r2SCAN+rVV10 gives Fd$\bar{3}$m LaMg$_{2}$ (110) on I4/mmm Bi$_{2}$O$_{2}$Te (103) (remark: this method failed a lab check: work of separation) a work of separation of 2.18 J/m².
r2SCAN+rVV10 predicts that Fm$\bar{3}$m MgO (100) on Pbam PbZrO$_{3}$ (001) has a work of separation of 1.97 J/m², a shortest distance across of 2.09 Å and an interface dipole of 0.00 eV.
r2SCAN meta-GGA gives a PdGa$_{5}$ contact to AlGaN$_{2}$ (0001) an interface energy of 1.06 J/m².
r2SCAN+rVV10 with HSE06 band edges gives P213 RuSi(110) on Pbam PbZrO3(100) a valence offset (film less substrate) of 1.26 eV and a conduction offset (film less substrate) of -1.58 eV.
r2SCAN+rVV10 gives P6/mmm YCo$_{5}$ (0001) on P4$_{1}$2$_{1}$2 SiO$_{2}$ (101) a shortest distance across of 2.01 Å and an interface dipole of -1.97 eV.
r2SCAN with HSE06 band edges gives a Ga$_{3}$Cu gate electrode on amorphous Al$_{2}$O$_{3}$ (remark: a learned potential made the glass; doubtful) a hole barrier of 4.508 eV.
r2SCAN+rVV10 gives Pm$\bar{3}$m ScPd$_{3}$ (111) on R$\bar{3}$c TeO$_{3}$ (0001) (remark: this method failed a lab check: work of separation) a work of separation of 4.03 J/m².
r2SCAN meta-GGA gives an Ag$_{3}$Sn contact to SiGe (110) an interface energy of 0.81 J/m².
r2SCAN meta-GGA predicts that a NiSi contact to Si (100), with F segregated at the interface has an interface energy of 0.54 J/m².
r2SCAN+rVV10 with HSE06 band edges gives I$\bar{4}$2d CuBS$_{2}$ (110) with a P6$_{3}$/mmc MoSe$_{2}$ (0001) overlayer a valence offset (film less substrate) of 0.82 eV and a conduction offset (film less substrate) of -0.51 eV.
r2SCAN meta-GGA gives a MoRh$_{3}$ contact to Ge (111) an interface energy of 0.03 J/m².
r2SCAN+rVV10 with HSE06 band edges gives R-3m NiBr2(0001) on C2/m HgCdO2(100) a valence offset (film less substrate) of -0.81 eV and a conduction offset (film less substrate) of 0.62 eV.
r2SCAN+rVV10 with HSE06 band edges predicts that P$\bar{4}$m2 AlInP$_{2}$ (100) [zincblende (110)] with a Cmc2$_{1}$ BaMgF$_{4}$ (010) overlayer has a valence offset (film less substrate) of -6.13 eV and a conduction offset (film less substrate) of 1.15 eV.
r2SCAN+rVV10 predicts that Pm$\bar{3}$m TiRu (110) on C2/m Al$_{2}$O$_{3}$ (100) has a shortest distance across of 2.19 Å and an interface dipole of 1.35 eV.
HSE06 + SOC gives In0.9375Al0.0625As/InP on InP(110) an electron barrier from the first layer into the second of 0.302 eV, a hole barrier from the first layer into the second of 0.587 eV, a calculated first layer's gap of 0.496 eV and a calculated second layer's gap of 1.384 eV.
r2SCAN+rVV10 with HSE06 band edges gives Pmc2$_{1}$ InGaN$_{2}$ (010) [wurtzite (10-10)] covered by P6/mmm ThIr$_{5}$ (10$\bar{1}$0) (remark: this method failed a lab check: a barrier's change between two metals on one substrate) an electron barrier of 0.25 eV and a hole barrier of 1.34 eV.
r2SCAN+rVV10 with HSE06 band edges predicts that P$\bar{4}$m2 AlInAs$_{2}$ (100) [zincblende (110)] covered by P6$_{3}$/mmc NiAs (10$\bar{1}$0) (remark: this method failed a lab check: a barrier's change between two metals on one substrate) has an electron barrier of 0.64 eV and a hole barrier of 0.76 eV.
r2SCAN+rVV10 with HSE06 band edges gives Fm$\bar{3}$m GeTe (100) covered by Fm$\bar{3}$m NiSi$_{2}$ (110) (remark: this method failed a lab check: a barrier's change between two metals on one substrate) an electron barrier of 0.49 eV and a hole barrier of -0.21 eV.
r2SCAN+rVV10 with HSE06 band edges gives monolayer SnS on W(100) (remark: the sheet didn't stay whole; this method failed a lab check: a barrier's change between two contacts, against spectra) an electron barrier of 0.568 eV and a hole barrier of 1.57 eV.
r2SCAN+rVV10 with HSE06 band edges gives F$\bar{4}$3m InSb (100) with a Fm$\bar{3}$m LaP (100) overlayer a valence offset (film less substrate) of -0.11 eV and a conduction offset (film less substrate) of -0.12 eV.
r2SCAN+rVV10 gives F$\bar{4}$3m CdSe (110) on I4$_{1}$/amd TiO$_{2}$ (101) a work of separation of 0.33 J/m², a shortest distance across of 2.40 Å and an interface dipole of -0.01 eV.
dielectric-dependent PBE0 gives amorphous Al0.9Si0.1O0.34N0.8 on GaN (remark: a learned potential made the glass) a calculated insulator gap of 4.521 eV.
r2SCAN with HSE06 band edges predicts that a Pt$_{3}$Sn contact to β-Ga$_{2}$O$_{3}$ (100) (remark: this method failed its lab check) has an electron barrier of 0.82 eV and a hole barrier of 3.37 eV.
r2SCAN+rVV10 with HSE06 band edges gives P$\bar{4}$m2 HgCdTe$_{2}$ (100) [zincblende (110)] with a R$\bar{3}$c Al$_{2}$O$_{3}$ (01$\bar{1}$2) overlayer a valence offset (film less substrate) of -3.11 eV and a conduction offset (film less substrate) of 4.65 eV.